Simulation summary

[r2SCAN+rVV10] Fe2AsPTe2 (P-1) (remark: doubtful): hole effective mass mh* harmonically averaged over directions = 1.607 mₑ